According to r2SCAN+rVV10, the band of the Si-O stretch of OH bonded to Mo and Si (mixed with the motion of the slab's own bonds; one mode per cell) at the reacting site before the step O-H* + O-MoCl4* → (O)2MoCl3* + HCl (earlier: MoCl5 binds at O-H and loses Cl as HCl) on amorphous SiO2 with 4.1 OH per nm² (1.5 nm² cell) (remark: such values missed their lab check in r2SCAN+rVV10; one small patch, and a learned potential made the glass; less sure, as it couples to atoms that were held) has a harm. freq. of 833 1/cm. According to r2SCAN + a Boltzmann size-effect model, tetragonal SrCu2Si2 in I4/mmm (J ⟂ [100] within the (001) surface plane, single crystal, Fuchs-Sondheimer-type diffuse surfaces with p = 0) (remark: not checked against measurements; its bulk resistivity comes from a calculation that missed its lab check) has a line resistivity at 295 K (5 nm CD, aspect ratio 1) of 42.5 micro-ohm cm, a line resistivity at 295 K (10 nm CD, aspect ratio 1) of 26.6 micro-ohm cm and a line resistivity at 295 K (20 nm CD, aspect ratio 1) of 18.6 micro-ohm cm. According to rev-vdW-DF2, the NiSi(111) slab with one In atom substituted at the Si site 0.3 Å below its Ni/Si-terminated surface (axis convention b < a < c) has a height of the indium atom over the uppermost atoms of the pristine surface of 0.21 Å, a displacement Δr of In from its nominal lattice site of 0.54 Å, a distance between In and the closest Ni atom of 2.52 Å, a distance between In and the closest Si atom of 2.71 Å, a net Bader charge of In of 0.40 e and a max. host atom displacement of 0.20 Å. According to scalar-relativistic r2SCAN, an isolated pair of neutral Be and Sb atoms (lowest electronic state found, spin-unrestricted) has a ⟨S²⟩ at 0.9 Å of 0.76, a ⟨S²⟩ at 1 Å of 0.76, a ⟨S²⟩ at 1.1 Å of 0.77, a ⟨S²⟩ at 1.2 Å of 0.77, a ⟨S²⟩ at 1.3 Å of 0.77 and a ⟨S²⟩ at 1.4 Å of 0.77. At the r2SCAN+rVV10 level, a 6-atom Cu cluster on monolayer 1T-PtSe2 (lowest form found, unreacted with the surface) (remark: this method missed its lab check; rests on an intact structure that is metastable against reacting with the surface) shows a fragmentation energy, N → 3 + 3 atoms, both fragments adsorbed of 2.16 eV. At the r2SCAN level, an In atom (bonded to 5 O; 2.66 Å from the defect) at interstitial H (charge +1; as a hydroxyl; nearest metals Zn at 2.5 Å, Zn at 2.5 Å, In at 2.7 Å, Ga at 3.0 Å and Ga at 3.0 Å) in InGaZnO4 (amorphous, quench rate = 270 K/ps) (remark: such values missed their lab check, which had only other elements; a learned potential made the glass) shows a nuclear quadrupole interaction constant C_Q(¹¹⁵In) of 192 MHz and an asymmetry parameter η of the electric field gradient tensor of 0.88. According to HSE06, one excess H2O in molecular or dissociated (2 OH) form in a-InGaZnO (In/Ga/Zn = 5/1/6) (at a site beside a void where it rests at charge 0 as two hydroxyls, with O bonded to In at 2.18 Å, In at 2.29 Å, In at 2.34 Å, and O bonded to Zn at 1.98 Å, In at 2.18 Å, Fermi level at the conduction band minimum, against water vapour) (remark: a learned potential made the glass; not checked against measurements, and a related check on crystals missed; without dispersion; one site in one model; includes a lasting rearrangement of the glass) has an E_f (q = 0) of -0.65 eV. At the rev-vdW-DF2 level, an ordered monolayer of the thiol C6H6S (R-SH → RS* + H*, R = phenyl, H* on a surface anion) on clean monoclinic HfO2(001) (2-molecule cell, 3.79 molecules/nm²) (remark: this kind of calculation missed its lab check; such changes were mostly too negative) shows a work function shift relative to the uncoated surface, from the vacuum potential step in the absence of band bending of -1.32 eV. According to r2SCAN, the Σ13 (001) twist grain boundary in fcc Rh (remark: not checked against measurements) has a W_sep (work of separation) of 4.11 J/m^2. At the harmonic transition-state theory on r2SCAN+rVV10//rev-vdW-DF2 level, the reaction SiH2I* → SiH2* + I* on Si-terminated TaSi2(10-12) (remark: the same calculation in rev-vdW-DF2 missed its lab check on barriers) shows a log10 of the forward rate constant in s⁻¹ at 200 °C of 9.9, a log10 of the forward rate constant in s⁻¹ at 300 °C of 10.4 and a log10 of the forward rate constant in s⁻¹ at 400 °C of 10.7. At the r2SCAN+rVV10 level, a bilayer of α-In2Se3-type Ga2S3 (fourfold side down) on α-In2Se3-type Ga2S3 (fourfold side up) with its upper layer shifted 5/12 of the cell's long diagonal from AcBbA AcCbA stacking (sites lettered from the bottom, anions in capitals, AcBbA BaAcB is at 1/3) (remark: not checked against measurements) shows an energy relative to AcBbA BaAcB stacking of 7.55 meV per unit cell and a d_int (distance between the layers' facing atomic planes) of 3.268 Å. At the rev-vdW-DF2 level, an ordered monolayer of the thiol C4H10S (R-SH → RS* + ½ H2, R = butyl) on pristine Cu(111) (2-molecule cell, 5.21 molecules/nm²) (remark: this kind of calculation missed its lab check; without the metal adatoms that real thiolates bind; such tilts were far too large) shows an average tail tilt angle from the surface normal of 35 deg.